Simulation summary

Experimentally, Ta2C (Mo2C type, P-3m1) has a density of 14.8 g/cm³ (pycnometer). Experimentally, Ta2C (hexagonal) has a cohesive energy of 8.58 eV per atom (atomization energy from thermochemical data at 298 K).
Q: What does r²SCAN give for Ta₂C [#166]?
A: The ρ_calc is 14.87 g/cc, the cohesive energy of the solid is 8.37 eV/atom and the N(E_F) is 0.602 per eV per atom.

Task: estimate the r²SCAN+D4 result for Zr2PI2 [P-3m1].
Answer: ρ_calc 5.74 g/cc, formation energy ΔE_cp relative to the most competing phases -46 meV/atom and N(E_F) 0.23 per eV per atom

In the lab, CuScSe2 (trigonal, P-3) shows a density of 5.39 g/cm³ (X-ray).
Task: estimate the r²SCAN result for CuScSe₂ [#156].
Answer: ρ_calc 5.29 g/cc, formation energy ΔE_cp relative to the most competing phases 12 meV/atom and cohesive energy of the solid 4.53 eV/atom

Task: estimate the r²SCAN result for BiSc₇In₈Se₁₆ [#12].
Answer: ρ_calc 5.39 g/cc, formation energy ΔE_cp relative to the most competing phases 79 meV/atom and cohesive energy of the solid 4.05 eV/atom

Q: What does r²SCAN+D4 give for Er2AsBr2 [P-3m1]?
A: The ρ_calc is 6.90 g/cc, the formation energy ΔE_cp relative to the most competing phases is -63 meV/atom and the N(E_F) is 0.24 per eV per atom.

Task: estimate the r²SCAN+rVV10 result for RbYCdS₃ [#63].
Answer: ρ_calc 3.97 g/cc, formation energy ΔE_cp relative to the most competing phases 47 meV/atom and cohesive energy of the solid 4.29 eV/atom

Q: What does r²SCAN give for AgMoO₂(PO₄) [#14]?
A: The ρ_calc is 4.81 g/cc, the formation energy ΔE_cp relative to the most competing phases is -35 meV/atom and the cohesive energy of the solid is 5.13 eV/atom.

Q: What does r²SCAN give for Y₃PdSi₂ [#62]?
A: The ρ_calc is 5.18 g/cc, the formation energy ΔE_cp relative to the most competing phases is 6 meV/atom, the cohesive energy of the solid is 5.20 eV/atom and the N(E_F) is 0.46 per eV per atom.